[PBEsol (partly with r2SCAN force constants) + T-matrix and Boltzmann transport] β-silicon carbide, Zr-on-C substitution (ZrC), neutral charge state, relaxed off-site Zr, interstitial-vacancy-like configuration (remark: the same calculation in r2SCAN missed its lab check; may not be converged in the phonon mesh; rough, as it's largely extrapolated to long waves; from a small supercell, whose images affect the defect strongly): lattice thermal conductivity at room temperature for a defect concentration of 1 × 10²¹ cm⁻³ = 41.3 W m-1 K-1